r²SCAN gives Sr2AgWO6 [C2/m, No. 12] a valence-band hole effective mass at an angle of 6° to c of 0.84 m_0, a b-axis hole effective mass of 5.3 m_0 and a mh at 6° to the (100) plane normal of 10 m_0.
r²SCAN predicts that slawsonite (strontium aluminosilicate) has a valence-band hole effective mass at an angle of 5° to c of 9.0 m_0, a b-axis hole effective mass of 15 m_0 and a mh at 5° to the (100) plane normal of 18 m_0.